At the rev-vdW-DF2 level, Mo_W + H adatom pair in a suspended 2H-WSe2 monolayer (remark: the same atoms are lower as another defect; not checked against measurements) shows a binding energy (isolated defects minus complex) for neutral defects of 0.13 eV.
According to rev-vdW-DF2, B on N's site beside a vacancy of N in free-standing monolayer h-BN (remark: depends on the cell's size; not checked against measurements) has a binding energy (isolated defects minus complex) for neutral defects of 1.93 eV.